Simulation summary

single indium adatom at an A-type step, with its square microfacet, on Zn(0001); transition-state theory on PBEsol with r2SCAN+rVV10's prefactor (remark: the same calculation in r2SCAN+rVV10 missed its lab check on barriers; only a scale, as the barrier is under 3 kT); hop frequency per pathway for crossing the descending step at 400 °C: 5.5e+10 s⁻¹
gas-phase ion-pair formation e⁻ + MgCl(NEtMe) → MgCl⁻ + NEtMe⁺ (rearranged) + e⁻; CCSD(T)//ωB97X-D3(BJ) (remark: not checked against measurements); thermodynamic threshold (T = 0 K): 6.67 eV
monoclinic HfO2(001) hydroxylated to 7.6 bridged OH groups/nm², C atom (in C12H29N3Ta; bonded to 2 H, N and C; one of 4 alike) of the adsorbed product of the step O-H* + Ta(NtBu)(NEt2)3 → O-Ta(NtBu)(NEt2)2* + HNEt2, coverage 0.95 per nm²; PBEsol ΔSCF on r2SCAN+rVV10 geometries (remark: its lab check passed, but had no case like this; the product may have lower forms); C 1s BE (vs. E_vac of the adsorbate-free surface, one-point calibration to experiment): 290.34 eV
alpha-quartz SiO2, complex formed by germanium incorporated on the silicon sublattice and boron incorporated on the silicon sublattice, net spin 2 μB at charge +1 and 1 μB at charge 0, in a metastable form at charge 0; r²SCAN (remark: one charge would lose its carrier to a band; from an extrapolated curve; such values missed their lab check); lattice relaxation energy in charge state +1, starting from the relaxed structure of charge state 0: 0.55 eV; HR factor, q = +1, starting at the q = 0 geometry: 16